InGaZnO4 quenched into the amorphous state at 3 K ps⁻¹, In atom (neighbours O at 2.06, 2.15, 2.23, 2.25, 2.27 and 2.33 Å; nearest metal Ga at 2.96 Å; 2.87 Å from the defect) at interstitial H (charge 0; as H on metal; nearest metals Zn at 1.7 Å, Ga at 2.2 Å, Ga at 2.7 Å, In at 2.9 Å and Zn at 3.2 Å) | LAK on r2SCAN geometries (remark: a learned potential made the glass; this form is never the stable one in HSE06) | s contribution to the local spin moment in the PAW sphere: -0.002 electrons | p-electron spin moment of the atom within its PAW sphere: -0.003 electrons | d-orbital spin population in the atom's PAW sphere: -0.001 electrons
amorphous mixed oxide of indium, gallium and zinc in the atomic proportions 1:2:1, In atom (neighbours O at 2.14, 2.14, 2.17, 2.18 and 2.23 Å; nearest metal Zn at 2.88 Å; 4.31 Å from the defect) at an O vacancy holding one H (charge 0; as H on metal; the missing O was bonded to 2 In, 1 Ga and 1 Zn; nearest metals In at 1.7 Å, Zn at 1.9 Å, Ga at 2.5 Å, In at 2.7 Å and Zn at 3.9 Å) | r2SCAN (remark: a learned potential made the glass; this form is never the stable one in HSE06) | s contribution to the local spin moment in the PAW sphere: 0.003 electrons | p-electron spin moment of the atom within its PAW sphere: -0.001 electrons | d-orbital spin population in the atom's PAW sphere: 0.001 electrons
amorphous In-Ga-Zn oxide (In:Ga:Zn = 3:1:2), O atom (neighbours Zn at 1.87 Å (which has 3 O), Zn at 1.97 Å (4 O), In at 2.14 Å (6 O); 3.0 Å from the defect) at an O vacancy (charge +1; the missing O was bonded to 1 In, 1 Ga and 2 Zn; nearest metals Ga at 2.0 Å, Zn at 2.1 Å, Zn at 2.3 Å, In at 2.6 Å and Ga at 3.3 Å) | r2SCAN (remark: a learned potential made the glass; this form is never the stable one in HSE06) | s contribution to the local spin moment in the PAW sphere: 0.002 electrons | p-electron spin moment of the atom within its PAW sphere: 0.027 electrons
amorphous ternary oxide containing gallium and zinc in a mole ratio of 1 to 1, Ga atom (neighbours O at 1.81, 1.81, 1.85 and 1.91 Å; nearest metal Ga at 2.96 Å; 4.61 Å from the defect) at an O vacancy (charge +1; the missing O was bonded to 1 Ga and 2 Zn; nearest metals Ga at 1.6 Å, Zn at 1.6 Å, Zn at 2.5 Å, Ga at 3.3 Å and Ga at 3.3 Å) | r2SCAN (remark: a learned potential made the glass; this form is never the stable one in HSE06) | s contribution to the local spin moment in the PAW sphere: 0.003 electrons | p-electron spin moment of the atom within its PAW sphere: 0.005 electrons | d-orbital spin population in the atom's PAW sphere: 0.002 electrons